First-principles data

We ran r2SCAN on the (010) face of Ti-Mo compound Ti<sub>4</sub>Mo (P2<sub>1</sub>/m, no. 11) (slab thickness = 8.7 Å) and found that its vacuum work function is 4.2 eV.